gaseous GeF4(PH3), name: tetrafluoro(phosphine)germanium by binary-encounter-Bethe (BEB) theory on Hartree-Fock orbitals with an ωB97M-V threshold (remark: not checked against measurements) → peak electron-impact TICS 9.84 Å², electron energy at which the ionization cross section peaks 100 eV
gaseous CH2SiH3, name: silylmethyl radical by binary-encounter-Bethe (BEB) theory on Hartree-Fock orbitals with an ωB97M-V threshold → peak electron-impact TICS 6.99 Å²
gaseous NEtMe2, name: ethyldimethylamine by binary-encounter-Bethe (BEB) theory on Hartree-Fock orbitals with an ωB97M-V threshold → peak electron-impact TICS 13.3 Å²
gaseous Si(OMe)3(OiPr), name: isopropoxytrimethoxysilane by binary-encounter-Bethe (BEB) theory on Hartree-Fock orbitals with an ωB97M-V threshold (remark: not checked against measurements) → peak electron-impact TICS 23.8 Å², electron energy at which the ionization cross section peaks 85 eV
gaseous Sc(SiH3)3, name: tris(silyl)scandium by binary-encounter-Bethe (BEB) theory on Hartree-Fock orbitals with an ωB97M-V threshold (remark: not checked against measurements; Hartree-Fock's electronic state may differ from DFT's) → peak electron-impact TICS 18.4 Å², electron energy at which the ionization cross section peaks 56 eV
gaseous W(CO)4(NCMe), name: (acetonitrile)tetracarbonyltungsten by binary-encounter-Bethe (BEB) theory on Hartree-Fock orbitals with an ωB97M-V threshold (remark: not checked against measurements; its ionization threshold is unsure; Hartree-Fock's electronic state may differ from DFT's) → peak electron-impact TICS 22.9 Å², electron energy at which the ionization cross section peaks 82 eV
gaseous Si(CF3)Cl3, name: trichloro(trifluoromethyl)silane by binary-encounter-Bethe (BEB) theory on Hartree-Fock orbitals with an ωB97M-V threshold (remark: not checked against measurements) → peak electron-impact TICS 14.4 Å², electron energy at which the ionization cross section peaks 88 eV
gaseous Ti(CF3)Cl3, name: trichloro(trifluoromethyl)titanium by binary-encounter-Bethe (BEB) theory on Hartree-Fock orbitals with an ωB97M-V threshold (remark: not checked against measurements; Hartree-Fock's electronic state may differ from DFT's) → peak electron-impact TICS 15.2 Å², electron energy at which the ionization cross section peaks 88 eV
gaseous AuMe(PF3), name: methyl(trifluorophosphine)gold by binary-encounter-Bethe (BEB) theory on Hartree-Fock orbitals with an ωB97M-V threshold (remark: not checked against measurements; Hartree-Fock's electronic state may differ from DFT's) → peak electron-impact TICS 13.2 Å², electron energy at which the ionization cross section peaks 92 eV
gaseous GaMe2Ph, name: dimethyl(phenyl)gallium by binary-encounter-Bethe (BEB) theory on Hartree-Fock orbitals with an ωB97M-V threshold (remark: not checked against measurements) → peak electron-impact TICS 21.4 Å², electron energy at which the ionization cross section peaks 74 eV
gaseous As(NMe2), name: (dimethylamido)arsenic by binary-encounter-Bethe (BEB) theory on Hartree-Fock orbitals with an ωB97M-V threshold (remark: not checked against measurements; a ground state's spin is unsure) → peak electron-impact TICS 11.7 Å², electron energy at which the ionization cross section peaks 68 eV
gaseous IF6, name: iodine hexafluoride by binary-encounter-Bethe (BEB) theory on Hartree-Fock orbitals with an ωB97M-V threshold (remark: not checked against measurements; its ionization threshold is unsure) → peak electron-impact TICS 8.53 Å², electron energy at which the ionization cross section peaks 126 eV